Calculated properties

Ru(CH3NC(CH3)NCH2)(Me-amd)(CO)2 adsorbed on Ru/Si-terminated CsCl-type RuSi(110), Me-amd: N,N'-dimethylacetamidinate
functional: rev-vdW-DF2
remark: some starts fell apart, so it may be short-lived
shortest adsorbate-to-substrate Ru–Si bond distance: 2.29 Å
shortest bond from adsorbate Ru to surface Ru: 2.78 Å
shortest adsorbate-to-substrate C–Ru bond distance: 2.05 Å
shortest adsorbate-to-substrate N–Si bond distance: 1.81 Å
shortest adsorbate-to-substrate N–Ru bond distance: 2.16 Å
d_max(C-N) within the adsorbate: 1.48 Å